Computed values

At the DFT-r2SCAN level, defect chalcopyrite HgIn2Te4 in I-4 shows an E$_f$ of -0.41 eV per atom.